Simulation summary

YInGa2N4 (I-4, #82), -2.4% biaxial strain in the (001) plane by DFT (r2SCAN) => lattice parameter a 4.773 angstrom, unit-cell edge length c 9.610 angstrom, mass density 6.055 g/cm³, mean nearest-neighbor separation 2.019 angstrom, minimum first-shell coordination distance d_min of In 2.167 angstrom, distance from indium to the furthest atom in its first coordination sphere 2.167 angstrom
MgHf2Au3 (P4/mmm, #123), at 5 GPa by DFT (r2SCAN) => lattice parameter a 3.121 angstrom, unit-cell edge length c 11.05 angstrom, mass density 14.99 g/cm³, mean nearest-neighbor separation 2.854 angstrom, minimum first-shell coordination distance d_min of Au 2.800 angstrom, distance from gold to the furthest atom in its first coordination sphere 3.121 angstrom
Cs3PS3 (R3m, #160) by DFT (r2SCAN) => lattice parameter a 10.89 angstrom, unit-cell edge length c 7.021 angstrom, mass density 3.630 g/cm³, mean nearest-neighbor separation 2.699 angstrom, minimum first-shell coordination distance d_min of Cs 3.468 angstrom, distance from cesium to the furthest atom in its first coordination sphere 4.373 angstrom
NiAuSn (I4/mmm, #139) by DFT (r2SCAN) => lattice parameter a 4.062 angstrom, unit-cell edge length c 12.55 angstrom, mass density 12.00 g/cm³, mean nearest-neighbor separation 2.678 angstrom
YScIn2N4 (P4mm), -1% biaxial strain in the (001) plane by hybrid DFT (HSE06) => lattice parameter a 3.293 angstrom, unit-cell edge length c 9.311 angstrom, mass density 6.902 g/cm³, mean nearest-neighbor separation 2.273 angstrom, minimum first-shell coordination distance d_min of Y 2.331 angstrom, distance from yttrium to the furthest atom in its first coordination sphere 2.406 angstrom
BeCu2SiTe4 (I-42m, #121) by DFT (r2SCAN) => lattice parameter a 5.810 angstrom, unit-cell edge length c 11.90 angstrom, mass density 5.578 g/cm³, mean nearest-neighbor separation 2.515 angstrom
YAgSSe (Cmm2, #35), +1.5% uniaxial strain along [010] by DFT (r2SCAN) => lattice parameter a 9.172 angstrom, b-axis length 9.828 angstrom, unit-cell edge length c 4.142 angstrom, mass density 5.475 g/cm³, mean nearest-neighbor separation 2.690 angstrom, minimum first-shell coordination distance d_min of Ag 2.658 angstrom
Al3P2Sb (P3m1), -2.4% uniaxial strain along [11-20] by DFT (r2SCAN) => lattice parameter a 4.027 angstrom, unit-cell edge length c 9.963 angstrom, mass density 3.192 g/cm³, mean nearest-neighbor separation 2.408 angstrom, minimum first-shell coordination distance d_min of Sb 2.557 angstrom, distance from antimony to the furthest atom in its first coordination sphere 2.652 angstrom
InAlS2 (P-1) by DFT (PBEsol) => lattice parameter a 5.885 angstrom, b-axis length 6.342 angstrom, unit-cell edge length c 6.353 angstrom, mass density 3.672 g/cm³, mean nearest-neighbor separation 2.431 angstrom, mean bond length at the Al site for 4-fold coordination 2.270 angstrom
MgCo3Al2 (P4/mmm, #123) by DFT (r2SCAN) => lattice parameter a 2.859 angstrom, unit-cell edge length c 8.735 angstrom, mass density 5.931 g/cm³, mean nearest-neighbor separation 2.454 angstrom
HfMoSi2C4 (P3m1, #156), +1% biaxial strain in the (0001) plane by DFT (r2SCAN) => lattice parameter a 3.256 angstrom, unit-cell edge length c 10.90 angstrom, mass density 6.280 g/cm³, mean nearest-neighbor separation 1.946 angstrom, minimum first-shell coordination distance d_min of Si 1.840 angstrom, distance from silicon to the furthest atom in its first coordination sphere 1.975 angstrom
ordered HgS0.75Te0.25 (Amm2, #38) by DFT (r2SCAN) => lattice parameter a 4.306 angstrom, b-axis length 8.628 angstrom, unit-cell edge length c 12.19 angstrom, mass density 7.526 g/cm³, mean nearest-neighbor separation 2.601 angstrom, mean bond length at the S site for 4-fold coordination 2.598 angstrom
CrGa4 (Im-3m, #229) by DFT (r2SCAN) => lattice parameter a 5.600 angstrom, mass density 6.256 g/cm³, mean nearest-neighbor separation 2.425 angstrom, mean bond length at the Ga site for 2-fold coordination 2.425 angstrom [observed: a = 5.64 Å (PtHg4 type)]
PbGe3Si (Imm2, #44), -3% uniaxial strain along [010] by DFT (r2SCAN) => lattice parameter a 4.157 angstrom, b-axis length 4.014 angstrom, unit-cell edge length c 30.05 angstrom, mass density 6.003 g/cm³, mean nearest-neighbor separation 2.495 angstrom, minimum first-shell coordination distance d_min of Ge 2.423 angstrom
In4Al3As2Sb5 (R3m, #160) by DFT (r2SCAN) => lattice parameter a 4.426 angstrom, unit-cell edge length c 76.10 angstrom, mass density 5.012 g/cm³, mean nearest-neighbor separation 2.668 angstrom, minimum first-shell coordination distance d_min of As 2.472 angstrom, distance from arsenic to the furthest atom in its first coordination sphere 2.688 angstrom
MgRhSb (F-43m) by DFT (r2SCAN) => lattice parameter a 6.202 angstrom, mass density 6.933 g/cm³, mean nearest-neighbor separation 2.685 angstrom
K2MgH3F (Immm, #71), at 4.5 GPa by DFT (r2SCAN) => lattice parameter a 3.805 angstrom, b-axis length 3.954 angstrom, unit-cell edge length c 12.81 angstrom, mass density 2.146 g/cm³, mean nearest-neighbor separation 2.119 angstrom, minimum first-shell coordination distance d_min of F 1.977 angstrom
Ga5N2As3 (Imm2, #44) by DFT (r2SCAN) => lattice parameter a 3.677 angstrom, b-axis length 18.38 angstrom, unit-cell edge length c 5.167 angstrom, mass density 5.720 g/cm³, mean nearest-neighbor separation 2.122 angstrom
InAl2PAs2 (Immm, #71) by DFT (PBEsol) => lattice parameter a 3.667 angstrom, b-axis length 5.290 angstrom, unit-cell edge length c 11.62 angstrom, mass density 5.151 g/cm³, mean nearest-neighbor separation 2.594 angstrom
TiRu5Si4 (P4/mmm) by DFT (r2SCAN) => lattice parameter a 2.942 angstrom, unit-cell edge length c 14.73 angstrom, mass density 8.668 g/cm³, mean nearest-neighbor separation 2.531 angstrom
MgZn4STe4 (I-4) by DFT (r2SCAN) => lattice parameter a 9.534 angstrom, unit-cell edge length c 6.035 angstrom, mass density 5.014 g/cm³, mean nearest-neighbor separation 2.524 angstrom
HfTiPtSe6 (P3m1, #156) by r2SCAN+D3(BJ) => lattice parameter a 3.675 angstrom, unit-cell edge length c 17.64 angstrom, mass density 7.205 g/cm³, mean nearest-neighbor separation 2.576 angstrom
Cd3SeTe2 (P-4m2) by DFT (r2SCAN) => lattice parameter a 4.548 angstrom, unit-cell edge length c 19.16 angstrom, mass density 5.628 g/cm³, mean nearest-neighbor separation 2.758 angstrom
Nb2V3Fe (R-3m), +1.5% biaxial strain in the (0001) plane by DFT (r2SCAN) => lattice parameter a 5.097 angstrom, unit-cell edge length c 11.73 angstrom, mass density 7.448 g/cm³, mean nearest-neighbor separation 2.579 angstrom, minimum first-shell coordination distance d_min of Fe 2.446 angstrom, distance from iron to the furthest atom in its first coordination sphere 2.446 angstrom